C4H10 (P21/c), at 1 GPa; HSE06+D3; computed electronic band gap: 8.7 eV
fergusonite LuNbO4 (C2/c); GGA-PBEsol; hole conductivity effective mass (directional harmonic mean): 1.737 m₀; Voigt–Reuss–Hill shear modulus: 68.00 GPa; Young's modulus (Voigt–Reuss–Hill average): 179.1 GPa; ν_H: 0.317; v_L (polycrystal): 5.683 km s⁻¹
CoPdSi (P4/nmm), constrained to the PdPtSi lattice; HSE; mean density of states in a window of roughly ±0.2 eV centred on E_F: 0.332 states/eV per atom
Ti2VIr2CoAl2 (I222); GGA-PBEsol; E_f: -0.7 eV atom⁻¹
VNi4S4 (I-42m); r2SCAN+rVV10; atomic volume: 15 Å³ per atom
Fe2VCSn (P4/mmm); GGA-PBEsol (remark: not the ground state); mean density of states in a window of roughly ±0.2 eV centred on E_F: 0.946 states/eV per atom; degree of spin polarisation around E_F: -6.36 %; Voigt–Reuss–Hill shear modulus: 100.2 GPa; Young's modulus (Voigt–Reuss–Hill average): 249.9 GPa; elastic tensor component C11: 316.2 GPa; elastic tensor component C12: 63.88 GPa
AgVO3 (R-3); HSE; strong-absorption onset (α = 10 μm⁻¹): 3.358 eV; optical reflectance for 589 nm light: 18.39 %; refractive index at a wavelength of 589 nm: 2.502; extinction coefficient at 589 nm: 0.000; refractive index at a wavelength of 193 nm: 2.096; extinction coefficient at 193 nm: 1.312
V2WC2 (Cmc21); SevenNet-l3i5 (machine-learned potential); bulk modulus K: 257 GPa
MnFeRhGe (F-43m), -2.4% biaxial strain in the (111) plane, other dimensions held; GGA-PBEsol; orbital magnetic moment of the most magnetic element: 0.026 Bohr magnetons; elastic strain energy: 26.14 meV per atom; mean in-plane stress (negative in compression): -14.93 GPa
RbGeCl3 (R-3); PBEsol+D3 (remark: doubtful: it includes the strain energy of another functional's geometry); E_f: -1.5 eV atom⁻¹
Y3GaO6 (Cmc21), -1% (001) biaxial strain; PET-MAD-S 1.6 (machine-learned potential); atomic volume: 13 Å³ per atom
TaAu3 (Pmmn); r2SCAN+rVV10; mean density of states in a window of roughly ±0.2 eV centred on E_F: 0.306 states/eV per atom